Calculated properties

Cl/Si(111) with one Cl atop every surface Si atom, recoil ejection of SiCl from the surface, kick 25° from the outward normal at a random open azimuth to the group SiCl as a whole, which has 3 Si-Si bonds to the surface and whose Si lies 2.06 Å below the highest atom, 1.15 nm² cell at 0 K, one trajectory after a recoil of 9.819 eV
functional: r2SCAN molecular dynamics
maximum restoring force on SiCl: 4.07 eV/Å
upward displacement of the SiCl at maximum restoring force: 1.00 Å
θ of ejected SiCl (from the normal, on clearing the surface): 54 degrees
surface-parallel component of the SiCl translational energy at escape: 1.07 eV
rotational and vibrational kinetic energy of SiCl on leaving the surface: 0.73 eV
Ek(slab) when the SiCl gets clear of the surface: 0.94 eV